Computed values

orthorhombic DyRhBi in Pnma, No. 62 by r2SCAN meta-GGA (remark: 4f moments left out) -> net magnetic moment 0.0 μB per atom
ReB2-type manganese diboride by DFT (PBEsol) -> net magnetic moment 0.0 μB per atom [experimental value: MnB2 (AlB2 type, P6/mmm): saturation moment per atom = 0.0633 μB]
orthorhombic Ru₄Pt₅Sb in Cmmm, No. 65 by r2SCAN meta-GGA -> net magnetic moment 0.0 μB per atom
rhombohedral ordered ScAs₀.₂₅P₀.₇₅ in R-3m, No. 166 by r2SCAN meta-GGA -> net magnetic moment 0.0 μB per atom
monoclinic Ca₄Zr₃Sb₂F₃₀ in C2/m, No. 12 by PBE0 -> net magnetic moment 0.0 μB per atom
monoclinic CsAl₂Cl₇ in C2, No. 5 by r2SCAN+rVV10 -> net magnetic moment 0.0 μB per atom
orthorhombic NaRhGe in Pnma, No. 62 by r2SCAN meta-GGA -> net magnetic moment 0.0 μB per atom
Ag3BiI6 in C2/m by r2SCAN+rVV10 -> net magnetic moment 0.0 μB per atom
monoclinic LiCaAlN₂ in P2₁/c, No. 14 by r2SCAN+rVV10 -> net magnetic moment 0.0 μB per atom
monoclinic Bi₂FeOs₃O₁₄ in C2/m, No. 12 by r2SCAN meta-GGA -> net magnetic moment 0.1 μB per atom
cubic KBi₂ in Fd-3m, No. 227 by r2SCAN+rVV10 -> net magnetic moment 0.0 μB per atom
CrO in P42/mmc by HSE06 hybrid DFT -> net magnetic moment 0.0 μB per atom
tetragonal Li₂SrSnO₄ in I-42m, No. 121 by r2SCAN meta-GGA -> net magnetic moment 0.0 μB per atom
tetragonal Lu₂MnCrO₇ in P4₁, No. 76 by r2SCAN+U (remark: the magnetic order is undecided) -> net magnetic moment 0.5 μB per atom
hexagonal SnGeSeS in P6₃mc, No. 186 by r2SCAN+rVV10 -> net magnetic moment 0.0 μB per atom
GdBiS3 in R3c by r2SCAN+rVV10 (remark: the magnetic order is undecided) -> net magnetic moment 0.0 μB per atom
RbSrPS4 in P21 by DFT (PBE) -> net magnetic moment 0.0 μB per atom
tetragonal LaMnGe₃ in I4mm, No. 107 by r2SCAN meta-GGA (remark: the magnetic order is undecided) -> net magnetic moment 0.0 μB per atom
hexagonal Nb₃S₄ in P6₃/m, No. 176 by r2SCAN meta-GGA -> net magnetic moment 0.0 μB per atom
triclinic Na₃Mn₂O₅ in P-1, No. 2 by r2SCAN+U (remark: the magnetic order is undecided) -> net magnetic moment 0.7 μB per atom
monoclinic Y₂WMoN₆ in Pc, No. 7 by r2SCAN meta-GGA -> net magnetic moment 0.0 μB per atom
tetragonal YCu₂As₂ in P4/nmm, No. 129 by r2SCAN meta-GGA -> net magnetic moment 0.0 μB per atom
rhombohedral AgMnO₃ in R-3, No. 148 by r2SCAN meta-GGA -> net magnetic moment 0.4 μB per atom
tetragonal Cu₄SnS₅ in I-4, No. 82 by r2SCAN meta-GGA -> net magnetic moment 0.0 μB per atom